Computed values

Task: estimate the ωB97M-V//r²SCAN+rVV10 result for the reaction CH3* → CH2* + H* (decomposition of an adsorbed fragment; the group's H moves to a surface Si atom that is bonded to its site) at the two atoms of one dimer (Si-CH3 and bare Si) on otherwise H-covered 2×1 surface of 3C-SiC(001) (periodic surface cell, 1.52 nm²) (remark: r2SCAN+rVV10 missed its lab check on barriers).
Answer: activation barrier 2.49 eV and reverse barrier 1.93 eV

Q: What does HSE06 ΔSCF on r²SCAN+rVV10 geometries give for a C atom (in CH3; bonded to 3 H, and to Ge of the surface) of reacted InMe3 (split into C2H6In (on O) and CH3 (on Ge)) on Ge(100)-(2×1), with one OH and one H on each dimer, and every OH on the same side of the row (coverage 0.78 per nm²) (remark: not checked against measurements; other products may be lower)?
A: The core-level C 1s binding-energy shift (relative to C bonded to 3 H and In in gaseous InMe3) is -0.50 eV.

Task: estimate the HSE06 result for W on Hf's site next to interstitial H in HfZrO4 (Pc) (net spin 2 μB at charge +1 and 1 μB at charge 0, in a metastable form at charge 0) (remark: the host also self-traps holes; such energies were too low in their lab check).
Answer: vertical emission energy if radiative (hole capture at charge 0) 3.78 eV

Task: estimate the r²SCAN+rVV10 result for a surface Pt atom (bonded to 9 Pt, and to C of the adsorbate; 0.2 Å above the adsorbate-free surface's top heavy atom; one of 2 alike) beside reacted AlMe3 (split into CH3Al (on Pt) and 2 × CH3 (on Pt)) on bare Pt(111) slab (at a coverage of 0.94/nm²) (remark: other products may be lower).
Answer: shortest bond length Pt-Pt 2.77 Å, longest bond length Pt-Pt 2.93 Å and bond length Pt-C (to the adsorbate) 2.06 Å

Q: What does r²SCAN give for a Ga atom (bonded to 4 O; 2.45 Å from the defect) at an O vacancy holding two H (charge +2; as one H on metal and a hydroxyl; the missing O was bonded to 4 Zn; nearest metals Zn at 1.8 Å, Zn at 1.9 Å, Zn at 2.1 Å, Zn at 2.4 Å and Zn at 3.4 Å) in gallium zinc oxide (amorphous, 1 Ga per 2 Zn) (remark: such values missed their lab check; a learned potential made the glass)?
A: The quadrupole coupling C_Q of ⁷¹Ga is 23.6 MHz and the field-gradient asymmetry η is 0.40.

Q: What does ωB97X-D3(BJ) give for the product complex of the gas-phase abstraction Cu(P(CH3)3)Cp + O → Cu(P(CH2)(CH3)2)Cp + OH (total spin 1)?
A: The C-H distance (bond that the reaction breaks) is 4.03 Å, the C-H Mayer bond order (bond that the reaction breaks) is 0.00, the O-H distance (bond that the reaction forms) is 0.96 Å and the O-H Mayer bond order (bond that the reaction forms) is 0.97.

Task: estimate the r²SCAN+rVV10 result for wurtzite GaN with Ca on 16.7% of the cation sites and Ti on 16.7% of the cation sites ((0001) film at +2% biaxial strain, one quasi-random Ga32Ca8Ti8N48 cell).
Answer: mean Bader charge of Ti 2.02 e

Q: What does r²SCAN+rVV10//rev-vdW-DF2 give for adsorbed SiH3CH3 → adsorbed SiH2CH3 + adsorbed H on Co/Si-terminated CoSi(100) bearing 0.6 iPr-dad ligands per nm² (1.56 nm² cell, iPr-dad: 1,4-diisopropyl-1,4-diazabutadiene) (remark: the same calculation in rev-vdW-DF2 missed its lab check on clean surfaces' barriers; the energy of spin polarization is rev-vdW-DF2's; the slab's lower magnetic state isn't used)?
A: The reverse activation barrier from the separately adsorbed products is 0.92 eV.

Q: What does r²SCAN give for an O atom (bonded to 1 In and 3 Zn; 2.96 Å from the defect) at an O vacancy holding one H (charge +1; as H on metal; the missing O was bonded to 2 In and 1 Zn; nearest metals Zn at 1.8 Å, In at 2.0 Å, In at 2.3 Å, In at 3.2 Å and Zn at 3.5 Å) in indium zinc oxide (amorphous, 1 In per 2 Zn) (remark: such values missed their lab check; a learned potential made the glass)?
A: The quadrupole coupling C_Q of ¹⁷O is 2.94 MHz and the field-gradient asymmetry η is 0.56.

Q: What does HISS give for Si on Hf's site next to a vacancy of O in monoclinic HfO2 (P21/c) (on the O site with 3 Hf neighbours at a mean 2.08 Å, net spin 1 μB at charge -1 and 0 μB at charge -2) (remark: such values missed their lab check)?
A: The relaxation energy (charge -1, from the geometry of charge -2) is 0.88 eV, the Huang Rhys factor (charge -1, from the geometry of charge -2) is 24, the effective phonon energy (charge -1, along the -1/-2 configuration coordinate) is 29 meV, the relaxation energy (charge -2, from the geometry of charge -1) is 0.82 eV, the Huang Rhys factor (charge -2, from the geometry of charge -1) is 23 and the effective phonon energy (charge -2, along the -1/-2 configuration coordinate) is 28 meV.

Task: estimate the harmonic transition-state theory on r²SCAN+rVV10//rev-vdW-DF2 result for the reaction Ni(iPr-dad)2* → Ni(CH3CH(CH3)NCHCHNC(CH3)CH3)(iPr-dad)* + H* on Al/Ni-terminated NiAl(110) precovered with 8.5 H per nm² (1.64 nm² cell, iPr-dad: 1,4-diisopropyl-1,4-diazabutadiene) (remark: the same calculation in rev-vdW-DF2 missed its lab check on clean surfaces' barriers; any barrier to entering the layer is left out; may be too fast, as any rise to the separated fragments isn't counted).
Answer: log10 of the reaction probability per collision from the gas (300 °C, if the layer doesn't block it) -1.6

Task: estimate the PBEsol on HSE06 geometries result for the (Mg_Al + Mg_Al) complex in theta-Al2O3 (C2/m) (charge +1, spin 3/2, on the Al site with 4 O at a mean 1.77 Å and the Al site with 6 O at a mean 1.93 Å, about C1 symmetry, nucleus: Mg with 4 O at 1.85 to 1.93 Å, part of the defect, 1.91 Å from the atom with the most spin) (remark: the isotropic part lacks core polarization).
Answer: isotropic ²⁵Mg hyperfine coupling a 2.42 MHz and axial ²⁵Mg hyperfine coupling b (A∥ = a + 2b) -0.04 MHz

Q: What does rev-vdW-DF2 give for the reaction MoO2Br2* → MoO2Br* + Br* on Si-terminated tetragonal MoSi2(112) precovered with 4.0 N(CH3)2 per nm² (1.24 nm² cell) (remark: the saddle has no imaginary mode on a rigid slab; the surface itself rearranges)?
A: The Mo-Br distance in the transition state (breaking bond) is 3.55 Å, the net Bader charge on the adsorbate in the transition state is -3.05 e and the zero-point correction to the forward barrier is -0.01 eV.

Task: estimate the PBEsol on HSE06 geometries result for the (Be_C + Mg_C) complex in cubic C (Fd-3m) (charge 0, spin 1, about C3v symmetry, nucleus: Be with 6 C at 1.63 to 1.89 Å and 1 Mg at 1.90 Å, part of the defect, 3.47 Å from the atom with the most spin).
Answer: isotropic ⁹Be hyperfine coupling a 0.50 MHz, axial ⁹Be hyperfine coupling b (A∥ = a + 2b) -0.05 MHz, quadrupole coupling eQVzz/h of ⁹Be 1.83 MHz and net spin on the atom (in its Voronoi cell) 0.010 electrons

Task: estimate the ωB97X-D3(BJ) result for the gas-phase proton-transfer ligand exchange between Si(CH3)3(N(CH3)2) and CH3CH2OH forming Si(CH3)3(OCH2CH3) + HN(CH3)2.
Answer: reaction entropy at 298 K and 1 bar 0.6 J/(mol K) and zero-point contribution to the reaction enthalpy 2.2 kJ/mol

Task: estimate the RPBE result for the (C_S + V_W) complex in tungstenite (WS2) (P63/mmc) (2H polytype, at the measured lattice, charge -2, C1 symmetry, local vibrational mode: the 3rd highest of 4).
Answer: harmonic wavenumber 513 cm-1